When a single Ru adatom on monolayer 1T-PtSe2 is calculated with r²SCAN+rVV10, the distance to the nearest Se atom (at its lowest site) is 2.33 Å, the height above the clean surface's outermost atom (at its lowest site) is 1.05 Å, the Bader charge (at its lowest site) is 0.35 e and the magnitude of its Hirshfeld spin moment (at its lowest site) is 1.48 μB.